(10-10)-oriented wurtzite BeO surface, 18.7 Å film by DFT-PBE (remark: doubtful: it includes the strain energy of another functional's geometry) => surface energy 1.71 J/m2
PdSbTe (space group P213), (001) surface, 10.0 Å film by PET-MAD-S 1.6 (machine-learned potential) => surface energy 0.40 J/m2
(110)-oriented cubic InN surface, 7.1 Å film by r2SCAN+D3(BJ) (remark: doubtful: it includes the strain energy of another functional's geometry) => surface energy 1.70 J/m2
(11-20)-oriented In2AlNP2 surface (space group P3m1), 7.7 Å film by DFT-r2SCAN => electron affinity 4.35 eV
TiSiC2 (space group P63mc), neutral hydrogen at an interstitial site, 32-atom cell by DFT-PBE => computed widest gap near the Fermi level 1.042 eV, computed gap between filled and empty levels 0.000 eV
(111)-oriented Au3Zn surface (space group Pm-3m), 9.3 Å film by DFT (LDA) (remark: doubtful: the k-mesh, or the interpolation on it, may be too coarse) => density of states within about 0.2 eV of the Fermi level 0.249 states/eV per atom
ordered Hf0.75Ti0.25S2 (space group P2/m), nanosheet, 1 layer by DFT (LDA) => electron affinity 5.73 eV
(010)-oriented BaCoMnGe2 surface (space group Fdd2), 10.6 Å film by DFT-PBE (remark: doubtful) => surface energy 1.00 J/m2
Na3Li3Cl4I2 (space group P2/m), neutral chlorine vacancy defect (site 2 of 2), 24-atom cell by AM05 => net spin moment of the cell 1 μB, largest spin moment on one atom 0.036 μB
scacchite (MnCl2) (space group R-3m), nanosheet, 3 layers by DFT (LDA) (remark: not the ground state) => magnetic moment 1.67 μB/atom
Ta2NbWO8 (space group Imm2) by DFT-r2SCAN => density of states within about 0.4 eV of the Fermi level 0.369 states/eV per atom
(11-20)-oriented Cd2HgSeTe2 surface (space group P3m1), 9.0 Å film by HSEsol => ionization potential 5.81 eV
(001)-oriented TiGe2O6 surface (space group C2), 17.3 Å film by HSEsol => computed smallest direct gap 5.514 eV
(11-20)-oriented NaInS2 surface (space group R-3m), 3.8 Å film by DFT-PBEsol => mean distance to the nearest neighbour 2.545 Å, distance between the film's outermost nuclei 2.280 Å, shortest distance between two atoms 2.471 Å
ordered Ge0.125Si0.875 (space group R3m), neutral silicon vacancy defect (site 4 of 7), 32-atom cell by DFT (LDA) => mean outward shift of the defect site's first shell of neighbours -0.139 Å, largest shift of a host atom 0.394 Å
Mn3As2 (space group C2/m) by DFT (LDA) (remark: doubtful: it includes the strain energy of another functional's geometry) => formation energy -0.06 eV/atom